{"formula": "wolframite-type ScTaO4", "sg": "P2/c", "case": "Re substituting for Ta, 1 in 4", "xc": "HSE06", "length of lattice vector a [angstrom]": 4.786, "lattice constant b [angstrom]": 5.659, "lattice parameter c [angstrom]": 5.134, "mean dopant-site bond length (CN = 6) [angstrom]": 1.968, "volumetric strain based on volume per atom [%]": -0.320}
{"formula": "NbB3", "sg": "C2/c", "case": "Ta substituting for Nb, 25% Ta", "xc": "PBEsol", "N(E) within ~0.4 eV of EF [states/eV per atom]": 0.236}
{"formula": "orthorhombic Al4 Fe1 La1", "sg": "Pmma, #51", "xc": "r²SCAN", "length of lattice vector a [angstrom]": 7.678, "lattice constant b [angstrom]": 4.069, "lattice parameter c [angstrom]": 7.016, "crystallographic density Dx [g/cm^3]": 4.587, "mean nearest-neighbour distance [angstrom]": 2.553, "minimum distance between any two atoms [angstrom]": 2.311}
{"formula": "monoclinic N1 O3 Zr8", "sg": "C2/m, #12", "case": "V_Zr× (site 1 of 3), 36-atom host supercell", "xc": "r²SCAN+D3(BJ)-ATM", "N(E) within ~0.4 eV of EF [states/eV per atom]": 0.498}
{"formula": "orthorhombic Ag1 Cu1 S4 Sb1", "sg": "Imma, #74", "case": "Cu_Sb×, 28-atom simulation cell, with respect to the elemental phases", "xc": "r²SCAN+D3(BJ)", "remark": "doubtful: it includes the strain energy of another functional's geometry", "E_form [eV]": 1.50}
{"formula": "tetragonal Al1 Ca2 Ge3 Zn4", "sg": "P4̄m2, #115", "case": "Ge_Al×, 40-atom host supercell", "xc": "PBEsol", "N(E) within ~0.4 eV of EF [states/eV per atom]": 0.192}
{"formula": "monoclinic Ca2 O12 Se2 Si1 Ti1", "sg": "C2, #5", "xc": "HSE06", "average bond length from Ti to its 6 closest atoms [angstrom]": 1.938, "average bond length from Si to its 6 closest atoms [angstrom]": 1.788}
{"formula": "(101) tetragonal Ag2 Sc1 Y3 surface", "sg": "P4/mmm, #123", "case": "6.8 Å thick", "xc": "HSE06", "remark": "doubtful: it includes the strain energy of another functional's geometry", "specific surface energy [J/m^2]": 1.06}
{"formula": "Sn1 Ta5", "case": "film, in (010) orientation,, roughly 14 Å in thickness, a {110} face of the cubic parent, outermost tantalum substituted with niobium", "xc": "HSE06", "N(E) within ~0.2 eV of EF [states/eV per atom]": 0.658}
{"formula": "(101̄0) rhombohedral Cu2 Ni1 Sr1 surface", "sg": "R3̄m, #166", "case": "5.9 Å thick", "xc": "HSE06", "remark": "doubtful", "N(E) within ~0.2 eV of EF [states/eV per atom]": 0.398}
{"formula": "tetragonal BaTiO3", "sg": "P4mm", "case": "Mg substituting for Ti, 12.5% Mg", "xc": "r²SCAN", "net spin magnetisation per cell [μB]": 2, "maximum local spin moment [μB]": 0.212}
{"formula": "cubic Cs2 H6 Ir1 K1", "sg": "Fm3̄m, #225", "xc": "HSE06", "calculated maximum gap around the Fermi energy [eV]": 3.959, "calculated HOMO-LUMO energy gap ΔEHL [eV]": 3.959}